* cubic Al$_3$BP$_4$ in #215: MACE-MPA-0 (machine-learned potential) volume 18.5 Å³ per atom
* rutile MoO$_2$(100) slab, 7.0 Å slab: optB88-vdW (remark: doubtful: the run may have ended in a false, metastable or unconverged electronic or spin state) density of states within about 0.2 eV of the Fermi level 0.889 states/eV per atom, spin polarisation near the Fermi level 7.72 %, largest spin moment on one atom 0.962 μB
* orthorhombic Ga$_2$Al$_3$Sb$_5$ in #44, neutral Al$_{Ga}$, vs. pure elements, 30 atoms/cell: r2SCAN meta-GGA defect formation energy -0.05 eV
* rhombohedral C in #166, 2D form, thickness of 3 layers: r2SCAN+rVV10 calculated band gap 0.00 eV [lab value: C (graphene): band gap = 0.0 eV (monolayer, large-area graphene, zero-gap)]